DFT results

Task: estimate the DFT (LDA) result for CdGeN2 [P3m1] (+2% biaxial strain in the (0001) plane).
Answer: atomic volume 13.6 A^3/atom

Q: What does DFT-PBE give for Mo2 Si6 W1 [C222] (-1.5% (010) biaxial strain)?
A: The elastic strain energy is 9.816 meV/atom and the average in-plane stress (σ_xx + σ_yy)/2 (tensile > 0) is -7.834 GPa.

Q: What does DFT-PBEsol give for Pt1 Si1 Zr1 [F-43m]?
A: The crystal density is 9.329 g/cm^3, the average nearest-neighbor distance ⟨d_NN⟩ is 2.629 Å, the cell length a is 6.072 Å and the average distance from the Zr site to its 4 nearest neighbors is 2.629 Å.

Task: estimate the DFT-PBEsol result for nisbite (NiSb2) (+0.8% (010) biaxial strain).
Answer: DOS near E_F (about ±0.2 eV) 0.412 states/eV per atom, elastic strain energy 1.588 meV/atom and average in-plane stress (σ_xx + σ_yy)/2 (tensile > 0) 1.545 GPa

Task: estimate the MS2 result for Br1 Cl1 Li1 Na1 [R3m] (uniaxial strain ε = -1.5% along [0001]).
Answer: conduction-band effective mass 0.41 m_e

Task: estimate the DFT-PBE result for Bi1 Na1 Se2 [R3m].
Answer: computed direct gap E_g,dir 1.589 eV

Task: estimate the SevenNet-l3i5+D3(BJ) (machine-learned potential) result for Hf1 O6 Pb1 Zn2 [R3] (remark: without LO-TO splitting).
Answer: highest Γ-point phonon frequency 676 cm-1

Task: estimate the DFT-PBEsol result for a sheet of Ge1 Se1 (strained +0.8% along both in-plane axes).
Answer: average nearest-neighbor distance ⟨d_NN⟩ 2.501 Å, thickness excluding van der Waals radii 2.626 Å, shortest Se–neighbor distance in the first coordination shell 2.501 Å and longest Se–X distance (X = first-shell neighbor) 2.672 Å